| Formula | Symmetry | System | Method | Remark | Result |
|---|---|---|---|---|---|
| MgZn7Se8 | No. 216 | Gd(Zn), atomically ordered alloy, substitution at the 4b Wyckoff site, 4 neighbouring Se atoms, average site–Se distance 2.47 Å | r²SCAN with HSE06 band edges + a hydrogenic model with r²SCAN's band mass | the host's gap may be too narrow; this method missed its lab check; 4f levels left out | transition level ε(0/+) measured from the VBM 2.47 eV; transition level ε(0/+) measured down from the CBM 0.02 eV |
| P-on-S substitutional defect in suspended monolayer 2H-MoS2 subjected to 4% equibiaxial tension | - | - | HSE | such values missed their lab check | transition level ε(0/+) measured from the VBM -0.28 eV; transition level ε(0/+) measured down from the CBM 1.57 eV; vacuum-referenced (+1/0) charge transition level -6.44 eV; transition level ε(-/0) measured from the VBM 0.60 eV; transition level ε(-/0) measured down from the CBM 0.69 eV; vacuum-referenced (0/-1) charge transition level -5.56 eV |
| rhombohedral Bi2Se3 | No. 166 | C(Bi) | DD-RSH-CAM + a hydrogenic model with r²SCAN's band mass | spin-orbit coupling matters here, and is left out; this method missed its lab check | transition level ε(0/+) measured from the VBM 0.75 eV; transition level ε(0/+) measured down from the CBM 0.00 eV |
| extra Y atom in amorphous SiOₓ with x = 1.5 | - | mean over the most stable site of each cell | PBEsol on r²SCAN geometries | not checked against measurements; the glass is a bond-switching model | transition level ε(+/3+) measured from the VBM 0.08 eV; transition level ε(0/+) measured from the VBM 1.80 eV |
| Ga7AlAs8 | No. 216 | Pb(Al), alloy with ordered site occupancies | G0W0@r²SCAN + r²SCAN relaxation energies | spin-orbit coupling matters here, and is left out; not converged with the cell's size; not checked against measurements | transition level ε(0/+) measured from the VBM 1.47 eV |
| c-BN | - | Zn(i) | HSE | a lower state may be missing; the guest may have taken a host atom's site; not converged with the cell's size; the host's gap may be too narrow; this method missed its lab check | transition level ε(0/2+) measured from the VBM 2.62 eV; transition level ε(0/2+) measured down from the CBM 3.17 eV; transition level ε(2-/0) measured from the VBM 5.02 eV; transition level ε(2-/0) measured down from the CBM 0.77 eV |
| Al4Sb3As | P-43m | B on Sb's site, an ordered alloy | r²SCAN+rVV10 with HSE06 band edges | not converged with the cell's size; spin-orbit coupling matters here, and is left out | transition level ε(2-/-) measured from the VBM 0.47 eV; transition level ε(2-/-) measured down from the CBM 0.96 eV |
| rutile GeO2 | P42/mnm | Hg on Ge's site, in its lowest form at each charge | r²SCAN | not checked against measurements | transition level ε(-/0) measured from the VBM 1.01 eV; pressure coefficient of ε(0/-1) − EV 30 meV/GPa; d(EC − ET)/dp, 0/-1 level 21 meV/GPa |
| Si2N2O | No. 36 | Sb(Si), spin magnetic moments of 1 and 0 μB in charge states -2 and -3, respectively, metastable in charge state -3 | r²SCAN | one charge is never the lowest (negative U); the same atoms are lower as another defect; this method missed its lab check | transition level ε(3-/2-) measured from the VBM 4.94 eV; transition level ε(3-/2-) measured down from the CBM 0.69 eV |
| wurtzite AlN | No. 186 | Al(i), spin magnetic moments of 0 and 1 μB in charge states +3 and +2, respectively, metastable in charge state +2 | DD-r²SCAN | one charge is never the lowest (negative U) | transition level ε(2+/3+) measured from the VBM 4.25 eV; transition level ε(2+/3+) measured down from the CBM 2.40 eV |
| monoclinic HfO2 | No. 14 | Cu(i)–La(Hf) center, spin magnetic moments of 1 and 0 μB in charge states +1 and 0, respectively | r²SCAN | this method missed its lab check | transition level ε(0/+) measured from the VBM 1.89 eV; transition level ε(0/+) measured down from the CBM 2.69 eV |
| sphalerite-type CdTe | - | V(Cd), spin magnetic moments of 1 and 0 μB in charge states -1 and -2, respectively | HSE | one charge is never the lowest (negative U) | transition level ε(2-/-) measured from the VBM 0.44 eV; transition level ε(2-/-) measured down from the CBM 1.08 eV |